DFT results

Calculations on the band of the Si-O stretch of OH bonded to Si (mixed with the motion of the slab's own bonds; 3 modes per cell) at the reacting site before the step O-H* + SiH3(NiPr2) → O-SiH3* + HNiPr2 on a-SiO2 surface at a coverage of 4.1 OH/nm² (1.5 nm² cell) with rev-vdW-DF2 (remark: not checked against measurements; one small patch, and a learned potential made the glass) yield an infrared intensity per cell for polarization perpendicular to the surface of 170 km/mol.

With PBEsol, we obtain for the band of the Si-H stretch of SiH2 bonded to C and Ge (2 modes per cell) at the reacting site after the step SiH3CH3(g) → SiH2CH3* + H* (at the two atoms of one dimer (bare Ge and bare Ge)) on otherwise H-covered Si(001)-2×1 (2.4 nm² cell) (remark: not checked against measurements; the product may have lower forms; rough, from few k-points) an in-plane IR intensity per cell (x + y) of 160 km/mol.